Simulation summary

* clean Rh(111), surface Rh atom (bonded to 9 Rh, and to 2 C of the adsorbate; 0.2 Å above the adsorbate-free surface's top heavy atom) beside the adsorbed product of the step Et* → CH2=CH2* + H* (earlier: Et is adsorbed alone), adsorbate coverage of 1.01 per nm²: r2SCAN+rVV10 (remark: the product may have lower forms) shortest bond length Rh-Rh 2.69 Å, longest bond length Rh-Rh 2.83 Å, bond length Rh-C (to the adsorbate) 2.15 Å